DFT results

clean Ru(0001) surface versus an a-SiO2 surface with 4.1 OH groups per nm², initial uptake of (1,3-cyclohexadiene)(p-cymene)ruthenium after the inhibitor acetic acid (100 Pa; a full layer wherever it stays), p_precursor = 10 Pa by transition-state theory on optB88-vdW//r²SCAN+rVV10 (no better than guessing on published processes) (remark: r2SCAN+rVV10 missed its lab check on sticking probabilities; first steps on ideal surfaces, not a film's selectivity; one patch of a glass that a learned potential made; the limits are for a further step that takes 1 s or no time; the slab has a lower form; this approach missed its lab check on selectivity; uptake on Ru(0001) is rough; uptake on SiO2 may be too low) → lower limit of log10 of the uptake rate on Ru(0001) over that on SiO2 (150 °C) -19.4, upper limit of log10 of the uptake rate on Ru(0001) over that on SiO2 (150 °C) -6.5